Calculated properties

crystal, case, functional, remark, result
CH2CHCCCHCHC* + O* → CHCHCCCHCHC* + OH* on Ir(100), -, RPBE//rev-vdW-DF2, not checked against measurements, ΔE of reaction with adsorbates at infinite separation -0.27 eV
dissociation of adsorbed CHCHCHCHCHC into adsorbed CHCCHCHCHC and H on Pt(111), -, optB88-vdW//rev-vdW-DF2, not checked against measurements, ΔE of reaction with adsorbates at infinite separation -0.20 eV
the reaction Ru(acac)2(CO)2* + H* → Ru(acac)(CO)2* + Hacac* on Ru(10-11), "Hacac: acetylacetone (enol), acac: acetylacetonate", RPBE//rev-vdW-DF2, this method puts whole depositions too far uphill, ΔE of reaction with adsorbates at infinite separation -0.89 eV
elementary step CH3CH(CH3)NCHCNC(CH3)CH3* → CH3CH(CH2)NCHCNC(CH3)CH3* + H* at the Co/Si-terminated (110) surface of CoSi2, -, RPBE//rev-vdW-DF2, not checked against measurements, ΔE of reaction with adsorbates at infinite separation 0.10 eV
amorphous SiOCN with 11% H (modelled as Si40O40N18C10H14), "reaction Si-C + HCl → Si-Cl + H-C of one molecule with one Si-C bond, lowest found in a search over such bonds", r2SCAN on r2SCAN+rVV10 geometries, the same calculation in r2SCAN+rVV10 missed its lab check on reaction energies; the glass is a bond-switching model, reaction energy relative to the gas-phase molecule and the pristine glass (negative = exothermic) -2.50 eV
the reaction Hf(NH)Cl2* → Hf(HCl)NCl* on Hf/N-terminated HfN(100), -, RPBE//rev-vdW-DF2, this method puts whole depositions too far uphill, ΔE of reaction with adsorbates at infinite separation 2.67 eV
reaction TiBr* → Ti* + Br* on Al-terminated Al3Ti(110) precovered with 5.7 Al(CH3) per nm², 1.4 nm² cell, rev-vdW-DF2, this method puts whole depositions too far uphill; the layer rearranges into a lower form than its reference; an adsorbed state may be short-lived; the layer has a lower arrangement that the search missed; the search may have missed a lower arrangement of the layer, ΔE of reaction with adsorbates at infinite separation 0.51 eV
SiH3CH3* → CH3* + SiH3* on silicon-terminated tetragonal MoSi2(112) with 4.0 preadsorbed N(CH3)2/nm², 1.24 nm² cell, r2SCAN+rVV10//rev-vdW-DF2, not checked against measurements; an adsorbed state may be short-lived, ΔE of reaction with adsorbates at infinite separation -0.30 eV